Simulation summary

Crystal & Symmetry & System & Method & Remark & Result & experiment \\
\hline
HfSeS & P3m1 & - & DFT-r2SCAN & - & ion-clamped dielectric constant (r²SCAN) 8.64 & HfSeS (CdI2 type, P-3m1): electronic permittivity = 9.8 (in the basal plane, 298 K, infrared reflectance) \\
Sr2LaPt & P4/nmm & - & DFT-r2SCAN & - & modulus of rigidity (G) 14 GPa; Young's modulus 35 GPa & - \\
Cd5Te4Se & I-4 & - & derived from HSE06, and from the study of doping limits (r2SCAN+rVV10, against HSE06's band edges) & - & Fermi energy range ΔE_F between the two doping limits 2.09 eV & - \\
YTi2Fe9 & R-3m & - & DFT-r2SCAN & - & V/N 13.9 Å3/atom & - \\
Ba3SnO5 & P4/ncc & - & DFT-r2SCAN & - & mass density 5.87 g/cm³; decomposition energy (negative if stable) 90 meV/atom; cohesive energy 5.15 eV per atom & - \\
HfZr3N2 & P-3m1 & - & r2SCAN+rVV10 & the magnetic order is undecided & largest local moment 0.07 μB; saturation magnetization 0.10 T; magnitude of the spin polarisation P at the Fermi energy 21 % & - \\
Ta2Nb5W5 & C2/m & (40-1)-oriented surface & DFT-r2SCAN & - & work function φ 4.44 eV & - \\
monoclinic La2SiO5 & - & - & r2SCAN+rVV10 & - & incompressibility 109 GPa & - \\
Cu19Sn16 & P1 & - & DFT-r2SCAN & - & V/N 17.7 Å3/atom & - \\
Sb2AsSe & R-3m & (0001) surface & r2SCAN+rVV10 & - & surface formation energy 0.29 J m⁻² & - \\
tetragonal SrTiO3 & I4/mcm & (310) surface & DFT-r2SCAN & - & surface formation energy 1.23 J m⁻² & - \\
Rb2Pb2Te3 & I213 & - & r2SCAN+rVV10 & with most of the surface rearranged & Wulff shape flatness 1; equilibrium crystal shape (ECS) elongation 1; equilibrium crystal shape (ECS) sphericity Ψ 0.971; E_f of a 5 nm nanoparticle -0.691 eV per atom & - \\
Ti4TaV & C2/m & (31-1)-oriented surface & DFT-r2SCAN & - & surface formation energy 2.14 J m⁻² & - \\
Hf3InN & Cmcm & dilute solid solution of silicon & DFT-r2SCAN & - & Si solution enthalpy -1.41 eV; solution energy of Si at the solubility limit 0.64 eV; ΔV per Si atom -9.2 Å^3 & - \\
LiDyW2O8 & P2/c & - & DFT-r2SCAN & 4f moments left out & net magnetization 0.00 μ_B/atom & - \\
Zr6Ni2N & C2/m & - & DFT-r2SCAN & - & V/N 18.0 Å3/atom & - \\